DFT results

1. a-Sr2Ta2O7–4H-SiC interface: r2SCAN with hybrid band edges (remark: a learned potential made the glass) valence band offset (semiconductor relative to the insulator) 2.72 eV
2. amorphous Sc0.8Hf0.2O1.6 on 4H-SiC: r2SCAN with hybrid band edges (remark: a learned potential made the glass) valence band offset (semiconductor relative to the insulator) 2.29 eV
3. a-Be2Y2O5–GaN interface: r2SCAN with hybrid band edges (remark: a learned potential made the glass) valence band offset (semiconductor relative to the insulator) 1.49 eV
4. LaOs on a-SiO2: r2SCAN with HSE06 band edges (remark: a learned potential made the glass; doubtful) p-type barrier height 6.10 eV
5. a-AlSmO3–GaN interface: r2SCAN with hybrid band edges (remark: a learned potential made the glass; 4f levels left out) valence band offset (semiconductor relative to the insulator) 1.17 eV
6. amorphous Al0.5B0.5O0.91N0.39 on GaN: r2SCAN with hybrid band edges (remark: a learned potential made the glass) valence band offset (semiconductor relative to the insulator) 0.308 eV
7. CaPt on amorphous ZrO2: r2SCAN with HSE06 band edges (remark: a learned potential made the glass; doubtful) p-type barrier height 4.28 eV
8. La on a-HfSiO4: r2SCAN with HSE06 band edges (remark: a learned potential made the glass; doubtful) p-type barrier height 5.05 eV
9. amorphous Al1O1.09N0.27 on GaN: r2SCAN with hybrid band edges (remark: a learned potential made the glass) valence band offset (semiconductor relative to the insulator) 0.592 eV
10. AlBa on a-Al2O3: r2SCAN with HSE06 band edges (remark: a learned potential made the glass; doubtful) p-type barrier height 5.10 eV
11. Pd3Ta on a-ZrO2: r2SCAN with HSE06 band edges (remark: a learned potential made the glass; doubtful) p-type barrier height 3.54 eV
12. FePt on amorphous SiO2: r2SCAN with HSE06 band edges (remark: a learned potential made the glass; doubtful) p-type barrier height 4.37 eV
13. Ba3Be on a-HfSiO4: r2SCAN with HSE06 band edges (remark: a learned potential made the glass; doubtful) p-type barrier height 5.19 eV
14. Ag on amorphous Al2O3: r2SCAN with HSE06 band edges (remark: a learned potential made the glass; doubtful) p-type barrier height 4.26 eV
15. CoTa on amorphous Al2O3: r2SCAN with HSE06 band edges (remark: a learned potential made the glass; doubtful) p-type barrier height 4.52 eV
16. Mg3Au on a-ZrO2: r2SCAN with HSE06 band edges (remark: a learned potential made the glass; doubtful) p-type barrier height 4.34 eV
17. HfSb on a-HfO2: r2SCAN with HSE06 band edges (remark: a learned potential made the glass; doubtful) p-type barrier height 4.16 eV
18. IrTc on a-Al2O3: r2SCAN with HSE06 band edges (remark: a learned potential made the glass; doubtful) p-type barrier height 3.80 eV
19. amorphous Ta0.6Al0.4O1.8N0.2 on GaN: r2SCAN with hybrid band edges (remark: a learned potential made the glass) valence band offset (semiconductor relative to the insulator) 0.972 eV
20. InIr on a-Al2O3: r2SCAN with HSE06 band edges (remark: a learned potential made the glass; doubtful) p-type barrier height 4.14 eV
21. a-Al0.5Ta0.5O1.22N0.52–GaN interface: r2SCAN with hybrid band edges (remark: a learned potential made the glass) valence band offset (semiconductor relative to the insulator) 0.148 eV
22. Re3Hf on amorphous Al2O3: r2SCAN with HSE06 band edges (remark: a learned potential made the glass; doubtful) p-type barrier height 4.42 eV
23. Pm-3m NdCd(111) on P3221 SiO2(10-10): r2SCAN+rVV10 with HSE06 band edges (remark: this method failed a lab check: a barrier's change between two metals on one substrate; 4f levels left out) p-type barrier height 5.41 eV
24. PtRe on a-Al2O3: r2SCAN with HSE06 band edges (remark: a learned potential made the glass; doubtful) p-type barrier height 3.49 eV